First-principles data

amorphous InGaZnO4 surface at a coverage of 6.9 OH per nm², Hf atom (bonded to 4 Cl, and to 2 O of the surface) of intact adsorbed HfCl4, coverage 0.86 per nm² by r2SCAN ΔSCF on r2SCAN+rVV10 geometries (remark: not checked against measurements; one small patch, and a learned potential made the glass; the surface is metastable, as it has a lower form; a bond of the surface opens; less sure for a transition metal in a compound) -> core-level Hf 4f7/2 binding-energy shift (relative to Hf bonded to 4 Cl in gaseous HfCl4) -2.99 eV, initial-state part of the Hf 4f7/2 shift (relative to Hf bonded to 4 Cl in gaseous HfCl4) -1.80 eV, final-state (screening) part of the Hf 4f7/2 shift (relative to Hf bonded to 4 Cl in gaseous HfCl4) -1.19 eV
aminated monoclinic HfO2(001) (bridging NH2: 3.8 nm⁻², bridging OH: 3.8 nm⁻²), Hf atom (in C6H18HfN3; bonded to 3 N, and to N and 2 O of the surface) of the adsorbed product of the step N-H* + Hf(NMe2)4 → N-Hf(NMe2)3* + HNMe2, coverage 0.95 per nm² by r2SCAN ΔSCF on r2SCAN+rVV10 geometries (remark: not checked against measurements; the surface is metastable, as it has a lower form; the product may have lower forms; less sure for a transition metal in a compound) -> core-level Hf 4f7/2 binding-energy shift (relative to Hf bonded to 4 N in gaseous Hf(NMe2)4) -0.33 eV, initial-state part of the Hf 4f7/2 shift (relative to Hf bonded to 4 N in gaseous Hf(NMe2)4) 0.63 eV, final-state (screening) part of the Hf 4f7/2 shift (relative to Hf bonded to 4 N in gaseous Hf(NMe2)4) -0.96 eV
bare (110) face of NiAl, Hf atom (bonded to 4 N, and to Ni of the surface) of intact adsorbed Hf(NMe2)4, coverage 1.08 per nm² by PBEsol ΔSCF on r2SCAN+rVV10 geometries (remark: not checked against measurements; less sure for a transition metal in a compound) -> core-level Hf 4f7/2 binding-energy shift (relative to Hf bonded to 4 N in gaseous Hf(NMe2)4, after adding the adsorbate-free surface's work function) 0.19 eV
α-cristobalite SiO2(101) surface with 4.9 single silanol groups per nm², Hf atom (in Cl3HHfInO2; bonded to O and 3 Cl, and to O of the surface) of the adsorbed product of the step In-O-H* + HfCl4 → In-O-HfCl3* + HCl (earlier: InMe3 binds at O-H and loses Me as CH4, then H2O replaces the grafted group's Me with OH, releasing CH4 (twice)), coverage 0.61 per nm² by r2SCAN ΔSCF on r2SCAN+rVV10 geometries (remark: not checked against measurements; the product may have lower forms; less sure for a transition metal in a compound) -> core-level Hf 4f7/2 binding-energy shift (relative to Hf bonded to 4 Cl in gaseous HfCl4) -1.46 eV, initial-state part of the Hf 4f7/2 shift (relative to Hf bonded to 4 Cl in gaseous HfCl4) -0.84 eV, final-state (screening) part of the Hf 4f7/2 shift (relative to Hf bonded to 4 Cl in gaseous HfCl4) -0.62 eV
uncovered (110) face of molybdenum, Hf atom (bonded to 10 C and 2 Cl, and to 2 Mo of the surface) of intact adsorbed HfCp2Cl2, coverage 0.89 per nm² by PBEsol ΔSCF on r2SCAN+rVV10 geometries (remark: not checked against measurements; at best metastable, as a reacted form is lower; less sure for a transition metal in a compound) -> core-level Hf 4f7/2 binding-energy shift (relative to Hf bonded to 2 Cl and 10 C in gaseous HfCp2Cl2, after adding the adsorbate-free surface's work function) -1.12 eV
(OH + H)/AlN(10-10) (one Al-OH bond per top Al, one N-H bond per top N), Hf atom (in C6H18HfN3; bonded to 3 N, and to 2 O of the surface) of the adsorbed product of the step O-H* + Hf(NMe2)4 → O-Hf(NMe2)3* + HNMe2, coverage 1.08 per nm² by PBEsol ΔSCF on r2SCAN+rVV10 geometries (remark: not checked against measurements; the surface is metastable, as it has a lower form; the product may have lower forms; less sure for a transition metal in a compound) -> core-level Hf 4f7/2 binding-energy shift (relative to Hf bonded to 4 N in gaseous Hf(NMe2)4) -0.54 eV
O-precovered Ru(0001) (0.25 ML, hcp sites, 2×2), Hf atom (bonded to 4 O, and to O and Ru of the surface) of intact adsorbed Hf(OMe)4, coverage 0.99 per nm² by r2SCAN ΔSCF on r2SCAN+rVV10 geometries (remark: not checked against measurements; less sure for a transition metal in a compound) -> core-level Hf 4f7/2 binding-energy shift (relative to Hf bonded to 4 O in gaseous Hf(OMe)4, after adding the adsorbate-free surface's work function) -0.82 eV, initial-state part of the Hf 4f7/2 shift (relative to Hf bonded to 4 O in gaseous Hf(OMe)4, after adding the adsorbate-free surface's work function) 1.50 eV, final-state (screening) part of the Hf 4f7/2 shift (relative to Hf bonded to 4 O in gaseous Hf(OMe)4, after adding the adsorbate-free surface's work function) -2.32 eV
Si(100)-(2×1) with every dimer capped by one OH and one H, the OH groups aligned on one side of the row, Hf atom (in Cl3Hf; bonded to 3 Cl, and to 2 O of the surface) of the adsorbed product of the step O-H* + HfCl4 → O-HfCl3* + HCl, coverage 0.85 per nm² by r2SCAN ΔSCF on r2SCAN+rVV10 geometries (remark: not checked against measurements; the product may have lower forms; less sure, as electrons probably drifted into a level that the hole pulls down; less sure for a transition metal in a compound) -> core-level Hf 4f7/2 binding-energy shift (relative to Hf bonded to 4 Cl in gaseous HfCl4) -2.68 eV, final-state (screening) part of the Hf 4f7/2 shift (relative to Hf bonded to 4 Cl in gaseous HfCl4) -1.41 eV
β-Si3N4(0001) (6.0 NH2/nm², 6.0 NH/nm²), Hf atom (in C6H16HfN2; bonded to 2 N, and to 3 N of the surface) of the adsorbed product of the step N-H* + N-Hf(NEtMe)3* → (N)2Hf(NEtMe)2* + HNEtMe (earlier: Hf(NEtMe)4 binds at N-H and loses NEtMe as HNEtMe), coverage 0.67 per nm² by HSE06 ΔSCF on r2SCAN+rVV10 geometries (remark: not checked against measurements; the product may have lower forms; less sure for a transition metal in a compound) -> core-level Hf 4f7/2 binding-energy shift (relative to Hf bonded to 4 N in gaseous Hf(NEtMe)4) -0.93 eV
θ-TaN(0001), with a full layer of NH in the places of the next N, Hf atom (in Cl3Hf; bonded to 3 Cl, and to 3 N of the surface) of the adsorbed product of the step N-H* + HfCl4 → N-HfCl3* + HCl, coverage 1.12 per nm² by RPBE ΔSCF on r2SCAN+rVV10 geometries (remark: not checked against measurements; an idealized termination; the slab is probably too thin, so it may be 0.4 eV off; the product may have lower forms; less sure for a transition metal in a compound) -> core-level Hf 4f7/2 binding-energy shift (relative to Hf bonded to 4 Cl in gaseous HfCl4, after adding the adsorbate-free surface's work function) -5.70 eV
amorphous Al2O3 with 7.2 OH per nm², Hf atom (in C12H33HfN4; bonded to 4 N, and to O of the surface) of reacted Hf(NEtMe)4 (turned into C12H33HfN4 (with H from the slab, on O)), coverage 0.45 per nm² by PBEsol ΔSCF on r2SCAN+rVV10 geometries (remark: not checked against measurements; one small patch, and a learned potential made the glass; the surface is metastable, as it has a lower form; other products may be lower; less sure for a transition metal in a compound) -> core-level Hf 4f7/2 binding-energy shift (relative to Hf bonded to 4 N in gaseous Hf(NEtMe)4) 0.54 eV
uncovered (111) face of platinum, Hf atom (in Cl3Hf; bonded to 3 Cl, and to 3 Pt of the surface) of the adsorbed product of the step HfCl4 → HfCl3* + Cl*, coverage 0.94 per nm² by PBEsol ΔSCF on r2SCAN+rVV10 geometries (remark: not checked against measurements; the program warned about the relaxation's electronic state; the product may have lower forms; less sure for a transition metal in a compound) -> core-level Hf 4f7/2 binding-energy shift (relative to Hf bonded to 4 Cl in gaseous HfCl4, after adding the adsorbate-free surface's work function) -2.67 eV
bare W(110), Hf atom (in C10H9ClHf; bonded to 10 C and Cl, and to 3 W of the surface) of reacted HfCp2Cl2 (split into C10H9ClHf (on W), H (on W) and Cl (on W)), coverage 0.88 per nm² by r2SCAN ΔSCF on r2SCAN+rVV10 geometries (remark: not checked against measurements; other products may be lower; less sure for a transition metal in a compound) -> core-level Hf 4f7/2 binding-energy shift (relative to Hf bonded to 2 Cl and 10 C in gaseous HfCp2Cl2, after adding the adsorbate-free surface's work function) -1.83 eV, initial-state part of the Hf 4f7/2 shift (relative to Hf bonded to 2 Cl and 10 C in gaseous HfCp2Cl2, after adding the adsorbate-free surface's work function) 0.74 eV, final-state (screening) part of the Hf 4f7/2 shift (relative to Hf bonded to 2 Cl and 10 C in gaseous HfCp2Cl2, after adding the adsorbate-free surface's work function) -2.57 eV